Simulation summary

Calculations on HgCd4Te5 (R3m) with derived from DFT (r2SCAN) yield a starting DFT (r2SCAN) gap for G0W0 of 0.65 eV.
With derived from DFT (r2SCAN), we obtain for HgCs2SiTe4 (I-42m) a starting DFT (r2SCAN) gap for G0W0 of 1.21 eV.
With derived from DFT (r2SCAN), we obtain for Tl2HgGeTe4 (I-42m) a starting DFT (r2SCAN) gap for G0W0 of 0.17 eV.
Calculations on cadmium(II) telluride (CdTe) with derived from DFT (r2SCAN) yield a starting DFT (r2SCAN) gap for G0W0 of 1.22 eV.
With derived from DFT (r2SCAN), we obtain for indium sesquioxide (In2O3) (Ima2) a starting DFT (r2SCAN) gap for G0W0 of 0.96 eV.
With derived from DFT (r2SCAN), we obtain for YAP (yttrium monoaluminate) a starting DFT (r2SCAN) gap for G0W0 of 6.26 eV.
Calculations on indium orthovanadate-III with derived from DFT (r2SCAN) yield a starting DFT (r2SCAN) gap for G0W0 of 3.60 eV.
With derived from DFT (r2SCAN), we obtain for SnHgTl2Te4 (I-42m) a starting DFT (r2SCAN) gap for G0W0 of 0.24 eV.
With derived from DFT (r2SCAN), we obtain for Mg2AgF5 (Cmmm) a starting DFT (r2SCAN) gap for G0W0 of 3.28 eV.
With derived from DFT (r2SCAN), we obtain for GaMg2AgTe4 (I-4) a starting DFT (r2SCAN) gap for G0W0 of 1.59 eV.
With derived from DFT (r2SCAN), we obtain for tetragonal diruthenium trisilicide a starting DFT (r2SCAN) gap for G0W0 of 0.47 eV.
Calculations on Ga3AgAs2Se2 (P-4m2) with derived from DFT (r2SCAN) yield a starting DFT (r2SCAN) gap for G0W0 of 0.45 eV.